Simulation summary

We ran r2SCAN on cleavage on the (11-20) plane of GaN (space group P63mc) (wurtzite structure, cut between atomic planes 1.59 Å apart, with Ga and N outermost on both sides) (remark: not checked against measurements) and found that its ideal work of separation to form two surfaces relaxed with (1×1) periodicity is 3.89 J/m², its sum of the unrelaxed surface energies of the two cleavage faces (γ1 + γ2) is 4.81 J/m², its maximum traction under rigid separation is 38.5 GPa, its crack opening at the maximum of the traction–separation curve is 0.49 angstrom and its ideal work of separation per severed bond (no relaxation) is 2.15 eV.
When the reaction ZrI2* + 2 F* → Zr vacancy + ZrF2I2(g) at a top Zr atom (originally bonded to already come out onto the surface, 6.4 Å from its site, and has 6 F) on fluorinated monoclinic ZrO2(-111), with 18.0 F per nm² (in a rebuilt form of the surface, 1.33 nm² cell) is calculated with rev-vdW-DF2//r²SCAN+rVV10 (remark: not checked against measurements; a state may be metastable; the surface has many rebuilt forms, and lower ones may exist; the surface is metastable, as it has a lower form), the etch product desorption energy is 1.94 eV.
We ran optB88-vdW//rev-vdW-DF2 on NH2(a) + O(a) → NH(a) + OH(a) on TaSi2(10-12) (Si-terminated) (remark: not checked against measurements; the surface itself rearranges) and found that its energy of reaction with all species adsorbed separately is 0.51 eV.
When a freestanding 1.56-nm-diameter nanowire oriented along the [111] direction of IrAl (space group Pm-3m) (longitudinal transport at 300 K, one 74-atom Al37Ir37 unit per period) is calculated with PBEsol on rescaled r²SCAN geometries (remark: not checked against measurements; the k-mesh may miscount a channel), the ballistic conductance at E − EF = -0.2 eV is 7.13 G₀, the ballistic conductance at E − EF = -0.1 eV is 10.4 G₀, the ballistic conductance at E − EF = +0.1 eV is 8.76 G₀ and the ballistic conductance at E − EF = +0.2 eV is 8.05 G₀.